DFT results

r2SCAN ΔSCF on r2SCAN+rVV10 geometries run on α-cristobalite SiO₂(101) slab terminated by 2.4 Me3SiO and 2.4 OH groups per nm² of surface, C atom (bonded to 3 H and Al; one of 2 alike) of intact adsorbed AlHMe2, at a coverage of 0.61/nm² (remark: its lab check passed, but had no case like this; one of several forms of this termination) finished: C 1s binding energy (referenced to the vacuum level of the adsorbate-free surface, calibrated to one measured line) = 287.83 eV
HSE06 ΔSCF on r2SCAN+rVV10 geometries run on hydroxylated (1̄11) surface of monoclinic HfO₂ with 2.3 terminal and 2.3 bridging OH groups per nm², C atom (bonded to 3 H and Al, and to Hf of the surface) of intact adsorbed AlHMe2, at a coverage of 0.76/nm² (remark: its lab check passed, but had no case like this; a bond of the surface opens) finished: C 1s binding energy (referenced to the vacuum level of the adsorbate-free surface, calibrated to one measured line) = 288.29 eV
PBEsol ΔSCF on r2SCAN+rVV10 geometries run on hydroxylated α-Al2O3(0001), with 15.3 bridging OH per nm², C atom (in a molecule with no bond to the surface; bonded to O and Ru; one of 3 alike) of intact adsorbed tricarbonyl(1,3-cyclohexadiene)ruthenium, coverage 0.73 per nm² (remark: its lab check passed, but had no case like this; less sure, as electrons probably drifted into a level that the hole pulls down) finished: C 1s binding energy (referenced to the vacuum level of the adsorbate-free surface, calibrated to one measured line) = 292.10 eV